With PBEsol on HSE06 geometries, we obtain for W at the Hf position (WHf) in baddeleyite-type HfO₂ (charge -1, spin 3/2, about C1 symmetry, nucleus: Hf with 7 O at 2.05 to 2.26 Å, 3.37 Å from the atom with the most spin) (remark: hardly checked against measurements for such a metal; the isotropic part lacks core polarization) an isotropic ¹⁷⁷Hf hyperfine coupling a of 6.97 MHz and an axial ¹⁷⁷Hf hyperfine coupling b (A∥ = a + 2b) of -0.15 MHz.